First-principles data

an O vacancy near the interface of HfO2/SiO2 on Si0.75Ge0.25(001) strained to Si (0.7 Å into the amorphous SiO2 from interface 1, the upper (001) face of Si0.75Ge0.25 against SiO2, total charge +1, reaction: among the atoms of Si-H-Si, a step that breaks Si-H and forms Si-Si and O-H) was studied in HISS + transition-state theory with a kT/h prefactor (remark: one path at one site in one model; a more direct path may be much lower; not checked against measurements), where its log10 of the zero-point-corrected forward rate per second (at 125 °C) equals -18.0 and its log10 of the zero-point-corrected forward rate per second (at 400 °C) equals -5.2.
Within r²SCAN + transition-state theory with a kT/h prefactor, non-defect In-O bond near the interface of a-In3GaZn2O8 covered by a-Al2O3 (3.3 Å into the amorphous In3GaZn2O8 from interface 2, total charge 0, reaction: In-O + H2O → In-OH + H-O) (remark: one path at one site in one model; an end point may not be fully relaxed; not checked against measurements) is found to have a log10 of the zero-point-corrected forward rate per second (at 125 °C) of 10.2, a log10 of the zero-point-corrected forward rate per second (at 400 °C) of 11.5, a log10 of the zero-point-corrected reverse rate per second (at 125 °C) of 5.7 and a log10 of the zero-point-corrected reverse rate per second (at 400 °C) of 8.9.
a threefold-coordinated Si atom (Si_2O≡Si•) near the interface of La-doped HfO2/SiO2 on Si(001) (0.5 Å into the Si from interface 1, the upper (001) face of Si against SiO2, total charge 0, reaction: Si• + H2 → Si-H + H) was studied in LC-ωPBE + transition-state theory with a kT/h prefactor (remark: one path at one site in one model; the released atom ends up bonded, not free; may include a change elsewhere in the stack; the same calculation in HSE06 missed its lab check), where its log10 of the zero-point-corrected forward rate per second (at 125 °C) equals 2.9 and its log10 of the zero-point-corrected forward rate per second (at 400 °C) equals 7.2.
Within HSE06 + transition-state theory with a kT/h prefactor, non-defect O atom near the interface of a-InGaZnO4 with an a-SiO2 overlayer (1.3 Å into the amorphous InGaZnO4 from interface 1, total charge +1, reaction: O-H → H on another O, sought towards the channel's middle) (remark: one path at one site in one model; may include a change elsewhere in the stack; not checked against measurements) is found to have a log10 of the zero-point-corrected forward rate per second (at 125 °C) of 4.4, a log10 of the zero-point-corrected forward rate per second (at 400 °C) of 8.1, a log10 of the zero-point-corrected reverse rate per second (at 125 °C) of 7.1 and a log10 of the zero-point-corrected reverse rate per second (at 400 °C) of 9.7.
Within r²SCAN + transition-state theory with a kT/h prefactor, a Si dangling bond (backed by two Si and one Ge, a centre of the Pb family) near the interface of SiO2 on Si0.75Ge0.25(001) strained to Si (0.9 Å into the Si0.75Ge0.25 from interface 1, total charge 0, reaction: Si-H → bare Si + H on a nearby anion) (remark: one path at one site in one model; the same calculation in HSE06 missed its lab check) is found to have a log10 of the zero-point-corrected forward rate per second (at 125 °C) of -11.6 and a log10 of the zero-point-corrected forward rate per second (at 400 °C) of -1.4.
Within HISS + transition-state theory with a kT/h prefactor, regular Si–Si pair bond in the near-interface region of SiO2 on Si(001) (0.2 Å into the amorphous SiO2 from interface 2, total charge 0, reaction: Si-Si + HF → Si-F + H-Si) (remark: one path at one site in one model; more than one step, with one saddle converged; not checked against measurements) is found to have a log10 of the zero-point-corrected forward rate per second (at 125 °C) of 0.8, a log10 of the zero-point-corrected forward rate per second (at 400 °C) of 6.0, a log10 of the zero-point-corrected reverse rate per second (at 125 °C) of -15.4 and a log10 of the zero-point-corrected reverse rate per second (at 400 °C) of -3.6.
Within HSE06 + transition-state theory with a kT/h prefactor, a Si dangling bond with three O back bonds near the interface of SiO2 on 4H-SiC{0001} polar faces (4.6 Å into the amorphous SiO2 from interface 1, the Si face, (0001), of 4H-SiC against SiO2, total charge 0, reaction: Si-H + HF → Si-F + H2) (remark: one path at one site in one model; not checked against measurements) is found to have a log10 of the zero-point-corrected forward rate per second (at 125 °C) of -6.8, a log10 of the zero-point-corrected forward rate per second (at 400 °C) of 1.5, a log10 of the zero-point-corrected reverse rate per second (at 125 °C) of -21.7 and a log10 of the zero-point-corrected reverse rate per second (at 400 °C) of -7.3.
a regular Hf-O bond near the interface of monoclinic HfO2(001) on amorphous SiO2 (0.3 Å into the monoclinic HfO2 from interface 1, total charge 0, reaction: Hf-O + HF → Hf-F + H-O) was studied in HISS + transition-state theory with a kT/h prefactor (remark: one path at one site in one model; the bonds that change differ from those named; not checked against measurements), where its log10 of the zero-point-corrected forward rate per second (at 125 °C) equals 10.2, its log10 of the zero-point-corrected forward rate per second (at 400 °C) equals 11.5, its log10 of the zero-point-corrected reverse rate per second (at 125 °C) equals 8.6 and its log10 of the zero-point-corrected reverse rate per second (at 400 °C) equals 10.6.
Within HISS + transition-state theory with a kT/h prefactor, an Al dangling bond (backed by three N) near the interface of Si3N4 on the polar faces of Al0.25Ga0.75N (0.7 Å into the Al0.25Ga0.75N from interface 1, the metal face, (0001), of Al0.25Ga0.75N against Si3N4, total charge +1, reaction: Al-H + H on an anion → bare Al + H2) (remark: one path at one site in one model; not checked against measurements) is found to have a log10 of the zero-point-corrected forward rate per second (at 125 °C) of -0.1, a log10 of the zero-point-corrected forward rate per second (at 400 °C) of 5.4, a log10 of the zero-point-corrected reverse rate per second (at 125 °C) of 10.9 and a log10 of the zero-point-corrected reverse rate per second (at 400 °C) of 11.9.
a near-interface Ge dangling bond with three Ge back-bonds at GeO2/Ge(001) (0.9 Å into the Ge from interface 1, total charge 0, reaction: Ge• + H2 → Ge-H + H) was studied in r²SCAN + transition-state theory with a kT/h prefactor (remark: one path at one site in one model; not checked against measurements), where its log10 of the zero-point-corrected forward rate per second (at 125 °C) equals -3.9 and its log10 of the zero-point-corrected forward rate per second (at 400 °C) equals 3.2.
Within r²SCAN + transition-state theory with a kT/h prefactor, a regular O atom near the interface of amorphous Al2O3 on β-Ga2O3(-201) (1.0 Å into the amorphous Al2O3 from interface 2, total charge +1, reaction: O-H → H on another O, sought towards the channel's middle) (remark: one path at one site in one model; not checked against measurements) is found to have a log10 of the zero-point-corrected forward rate per second (at 125 °C) of 4.7, a log10 of the zero-point-corrected forward rate per second (at 400 °C) of 8.3, a log10 of the zero-point-corrected reverse rate per second (at 125 °C) of 8.3 and a log10 of the zero-point-corrected reverse rate per second (at 400 °C) of 10.4.
a near-interfacial O vacancy in the Al2O3/GaAs(001) heterostructure (Ga-terminated substrate) (0.1 Å into the amorphous Al2O3 from interface 1, the upper cation-terminated (001) face of GaAs against Al2O3, total charge 0, reaction: the O vacancy + H2 → 2 H on its cations) was studied in HSE06 + transition-state theory with a kT/h prefactor (remark: one path at one site in one model; not checked against measurements), where its log10 of the zero-point-corrected forward rate per second (at 125 °C) equals 9.5, its log10 of the zero-point-corrected forward rate per second (at 400 °C) equals 11.1, its log10 of the zero-point-corrected reverse rate per second (at 125 °C) equals -4.8 and its log10 of the zero-point-corrected reverse rate per second (at 400 °C) equals 2.7.